At the GGA-PBE level, Ag3PdZn4 [R-3m] (remark: doubtful: it includes the strain energy of another functional's geometry) shows an energy of mixing from AgZn and PdZn in the R-3m structure of -10.36 meV/atom.
At the GGA-PBE level, AgPdZn2 [P2/m] (remark: doubtful: it includes the strain energy of another functional's geometry) shows an energy of mixing from AgZn and PdZn in the R-3m structure of -13.47 meV/atom.